amorphous SiO2 with 4.1 OH per 100 Å² of surface, reaction acetone → C3H6O* (in which the surface's O-Si bond parts), 1.45 nm² supercell, gas pressure 10 Pa; transition-state theory on optB88-vdW//r²SCAN+rVV10 (remark: r2SCAN+rVV10 missed its lab check on sticking probabilities; one patch of a glass that a learned potential made; the slab has a lower form; with estimated vibrations); log₁₀ of the net reaction rate per surface site (s⁻¹) at 150 °C, side reactions ignored: -13.4; log₁₀ of the net reaction rate per surface site (s⁻¹) at 250 °C, side reactions ignored: -10.2; log₁₀ of the net reaction rate per surface site (s⁻¹) at 350 °C, side reactions ignored: -8.9; log₁₀ of the net reaction rate per surface site (s⁻¹) at 450 °C, side reactions ignored: -7.9